With HISS+SOC, we obtain for In3AlAs3Sb (space group R3m) (remark: doubtful: the gap is so narrow that the bands may be crossed or inverted) a calculated min. direct gap of 0.047 eV.